crystal; symmetry; theory; result
Cu4Sr3Zn4; C2/m; r2SCAN meta-GGA; "imaginary part of the interband dielectric function at 3 eV 4.8; imaginary part of the interband dielectric function at 5 eV 2.6"
CaBi2Se4; R-3m; r²SCAN+rVV10; "in-plane (ab) electron effective mass 0.17 mₑ; me* along c 1.2 mₑ"
F6GeSn; Fm-3m; r2SCAN meta-GGA; VB1–VB2 splitting 2.28 eV
Sr3Fe2IrO9; C2/m; r²SCAN+U; "effective hole mass along a direction tilted 2° from the c axis 1.8 mₑ; b-axis hole effective mass 1.9 mₑ; hole mass 2° off the bc-plane normal 18 mₑ"
GdSe3Yb; Cmcm; r²SCAN+rVV10; "N_5d(EF) of Gd in states/(eV·Gd atom) 0.018; N_4f(EF) of Gd in states/(eV·Gd atom) 0.008; N_5d(EF) of Yb in states/(eV·Yb atom) 0.023; N_4f(EF) of Yb in states/(eV·Yb atom) 1.37; N_4p(EF) of Se in states/(eV·Se atom) 0.12"
SrLuCuSe2S; Cmcm; r2SCAN meta-GGA; "Lu quadrupolar coupling magnitude 125 MHz; highest Lu NQR frequency 25.3 MHz; electric field gradient (EFG) Vzz at copper nuclei -0.174 ×10²¹ V/m²; electric field gradient asymmetry η at the copper nucleus 0.64; Cu quadrupolar coupling magnitude 0.926 MHz; highest Cu NQR frequency 0.493 MHz"
Ag2IF; Cmce; r²SCAN+rVV10; "energy above the hull (EAH) 29 meV atom⁻¹; cohesive energy (E_coh) 2.89 eV atom⁻¹; density 7.23 g cm⁻³; formation energy with SOC -0.716 eV atom⁻¹"
CeH4Tc; Ama2; HSE06 hybrid DFT; computed Eg 1.8 eV
InNi2Sc8; C2/m; r2SCAN meta-GGA; "electric field gradient (EFG) Vzz at nickel nuclei 5.37 ×10²¹ V/m²; electric field gradient asymmetry η at the nickel nucleus 0.31; Ni quadrupolar coupling magnitude 21.1 MHz; highest Ni NQR frequency 10.7 MHz; electric field gradient (EFG) Vzz at indium nuclei 15.0 ×10²¹ V/m²; electric field gradient asymmetry η at the indium nucleus 0.62"
CaPt2Zr; P4/mmm; r2SCAN meta-GGA; "volume-normalised absorption cross-section of a small spherical particle in water over 400–700 nm 25 μm²/μm³; volume-normalised absorption cross-section of a small spherical particle in water over 700–1350 nm 5.7 μm²/μm³"
Fe2MoPt3; P4/mmm; r2SCAN meta-GGA; magnitude of the Fe spin magnetic moment with spin-orbit coupling 3.28 μ_B
NiRh2Te2; Ibam; r2SCAN meta-GGA; "Te 5p orbital occupancy per atom 4.0; normalized first moment of the occupied Te 5p projected density of states about EF -4.94 eV"